Crystal  System  Functional  Remark  Result
otherwise bare GaAs(110)  reaction CH3* + H* → CH4(g) (recombinative desorption) at two bonded surface atoms (In-CH3 and As-H), 1.35 nm² simulation cell  transition-state theory on rev-vdW-DF2//r²SCAN+rVV10  r2SCAN+rVV10 missed its lab check on barriers; a higher saddle may lie on the way  decadic logarithm of the kinetic constant for passing over the barrier, k in s⁻¹, at 400 °C 2.2; decadic logarithm of the kinetic constant for passing over the barrier, k in s⁻¹, at 550 °C 4.2; decadic logarithm of the kinetic constant for passing over the barrier, k in s⁻¹, at 700 °C 5.5
otherwise H-covered Ge(001)-2×1  reaction F* + H* → HF(g) (recombinative desorption) at facing atoms of two dimer rows (Ge-F and Sn-H), 2.56 nm² cell  transition-state theory on rev-vdW-DF2//r²SCAN+rVV10  r2SCAN+rVV10 missed its lab check on barriers; a state with two lone dangling bonds may have a lower, spin-polarized form  decadic logarithm of the kinetic constant for passing over the barrier, k in s⁻¹, at 300 °C 0.7; decadic logarithm of the kinetic constant for passing over the barrier, k in s⁻¹, at 400 °C 2.6; decadic logarithm of the kinetic constant for passing over the barrier, k in s⁻¹, at 500 °C 4.0
Co(0001) with 1.2 F/nm² on the terrace  etch step *CoF + *F → CoF2(g) (the Co is an adatom, and takes F from the terrace), in-plane supercell area: 0.84 nm2  transition-state theory on r²SCAN+rVV10  not checked against measurements; the products lie above the transition state  log10 of the barrier-crossing rate constant in s⁻¹ from the initial state, 25 °C 5.0; log10 of the barrier-crossing rate constant in s⁻¹ from the initial state, 250 °C 8.4; log10 of the barrier-crossing rate constant in s⁻¹ from the initial state, 600 °C 10.2
H-covered Si(110) with one adatom bound to each topmost Si  etch step (*Si)(*SiH)SiCl2 + HCl(g) → (*Si)SiCl3 + *SiH2 (HCl breaking the Si-Si chain bond; once the site has reacted with 1 HCl), lateral cell size: 1.25 nm²  transition-state theory on HSE06-D3(BJ)//r²SCAN+rVV10 with a CCSD(T) cluster correction  r2SCAN+rVV10 missed its lab check on barriers  log10 of the rate constant in s⁻¹ for passage from the adsorbed state through the TS at 25 °C -21.0; log10 of the rate constant in s⁻¹ for passage from the adsorbed state through the TS at 250 °C -7.0